Computed values

r2SCAN+rVV10 predicts that the Rh(111)/Pca2_1-Hf0.5Zr0.5O2(111)/Rh(111) junction in short circuit (6 cation planes thick, ordered alloy, fcc Rh strained to fit the film, abrupt single-domain model, polarization counted from cubic fluorite, with 1 O removed for each outermost cation at its top interface, polarized away from the top interface, at the interface that the polarization points toward) (remark: not checked against measurements) has an areal density of contacts from the film's O to the electrode's Rh of 6.6 per nm², a shortest length of contacts from the film's O to the electrode's Rh of 2.02 Å, a mean length of contacts from the film's O to the electrode's Rh of 2.07 Å, an areal density of contacts from the film's Zr to the electrode's Rh of 17.7 per nm², a shortest length of contacts from the film's Zr to the electrode's Rh of 2.84 Å and a mean length of contacts from the film's Zr to the electrode's Rh of 3.34 Å.